At the MACE-MPA-0 (machine-learned potential) level, Fe3HfRu3Si3Zr2 in #44 shows a VRH shear modulus G of 85.35 GPa, a VRH Young's modulus of 224.1 GPa, a maximum phonon frequency at Γ (simulation cell) of 299.4 1/cm, a mixing enthalpy with respect to F-43m ZrRuFeSi and F-43m HfRuFeSi of -0.905 meV per atom, an isotropic Poisson ratio (VRH) of 0.313 and a polycrystalline longitudinal sound velocity of 5.906 km s⁻¹.
At the GFN1-xTB (tight binding) level, In3Al2P5 in I-4m2 shows a VRH shear modulus G of 28.00 GPa, a VRH Young's modulus of 74.11 GPa, a single-crystal elastic constant C11 of 113.2 GPa, a single-crystal elastic constant C12 of 41.06 GPa, a single-crystal elastic constant C13 of 58.14 GPa and a single-crystal elastic constant C33 of 88.54 GPa.
At the SevenNet-l3i5 (machine-learned potential) level, Ti3HfC3N in Amm2 shows a VRH shear modulus G of 174.6 GPa, a VRH Young's modulus of 423.3 GPa, an isotropic Poisson ratio (VRH) of 0.212, a polycrystalline longitudinal sound velocity of 8.123 km s⁻¹, a polycrystalline transverse sound velocity of 4.912 km s⁻¹ and a Debye temperature derived from elastic moduli of 734.2 K.
According to PET-OMat-S (machine-learned potential), LuO8ScV2 in #82 has a VRH shear modulus G of 48.59 GPa, a VRH Young's modulus of 131.7 GPa, a single-crystal elastic constant C11 of 264.3 GPa, a single-crystal elastic constant C12 of 129.1 GPa, a single-crystal elastic constant C13 of 98.43 GPa and a single-crystal elastic constant C33 of 203.8 GPa.